DFT results

| Crystal | Symmetry | System | Theory | Strain along the (001) plane normal [%] |
|---|---|---|---|---|
| Nb₃B₂ | P4/mbm, No. 127 | -1.2% biaxial strain in the (001) plane | r²SCAN | 0.713 |